compound  symmetry  method  volume [Å³ per atom]
Bi2TeSe6  R-3m, No. 166  r2SCAN+rVV10  28.8